Simulation summary

r²SCAN run on trirutile-type Li₂GeF₆, self-trapped hole polaron finished: trapping energy = 1.67 eV, level above valence band = 4.31 eV, distortion energy = 2.64 eV, hopping barrier = 0.84 eV
r²SCAN+rVV10 run on orthorhombic PdS₂, self-trapped hole polaron (remark: no self-trapped carrier was found) finished: trapping energy = 0.00 eV
r²SCAN run on Al2AsP (P-4m2), self-trapped electron (remark: no self-trapped carrier was found) finished: trapping energy = 0.00 eV
r²SCAN+rVV10 run on C₁₀H₁₆N₂O₇ (P1, #1), small electron polaron finished: trapping energy = 0.55 eV, level below conduction band = 1.18 eV, distortion energy = 0.63 eV
r²SCAN run on Ba2ZrTiO6 (Fm-3m), self-trapped electron finished: trapping energy = 0.10 eV, level below conduction band = 0.98 eV, distortion energy = 0.88 eV
r²SCAN run on zircon-type ScAsO4 (I41/amd), self-trapped hole finished: trapping energy = 0.54 eV, level above valence band = 2.06 eV, distortion energy = 1.52 eV, hopping barrier = 0.03 eV
r²SCAN run on half-Heusler VRuSb, self-trapped hole polaron (remark: no self-trapped carrier was found) finished: trapping energy = 0.00 eV
r²SCAN run on Na₄AgF₅ (Immm, #71), self-trapped hole polaron finished: trapping energy = 1.19 eV, level above valence band = 2.74 eV, distortion energy = 1.55 eV, hopping barrier = 0.44 eV
r²SCAN run on AgPO₃ (P2₁/c, #14), self-trapped hole polaron finished: trapping energy = 0.66 eV, level above valence band = 1.55 eV, distortion energy = 0.89 eV
r²SCAN run on P4ON6 (Pnnm), self-trapped hole finished: trapping energy = 0.50 eV, level above valence band = 1.16 eV, distortion energy = 0.66 eV, hopping barrier = 0.16 eV
r²SCAN run on Er₃CuSnS₇ (P6₃, #173), small electron polaron finished: trapping energy = 0.24 eV, level below conduction band = 0.80 eV, distortion energy = 0.56 eV
r²SCAN run on Mg₂HgCdS₄ (I4̄2m, #121), self-trapped hole polaron finished: trapping energy = 0.03 eV, level above valence band = 0.89 eV, distortion energy = 0.86 eV
r²SCAN run on SrC₂O₂N₂ (R3c, #161), self-trapped hole polaron finished: trapping energy = 0.55 eV, level above valence band = 1.32 eV, distortion energy = 0.77 eV, hopping barrier = 0.05 eV
r²SCAN+rVV10 run on BaMg₅Bi₄ (P3̄m1, #164), small electron polaron (remark: no self-trapped carrier was found) finished: trapping energy = 0.00 eV
r²SCAN run on tausonite (SrTiO₃), small electron polaron (remark: The perfect crystal gains by a distortion that a defect or a carrier set off in another calculation, so it is probably unstable at 0 K, and these numbers are for the undistorted form; no self-trapped carrier was found) finished: trapping energy = 0.00 eV
r²SCAN run on MgHf₂O₅ (Cmcm, #63), self-trapped hole polaron finished: trapping energy = 0.79 eV, level above valence band = 2.41 eV, distortion energy = 1.62 eV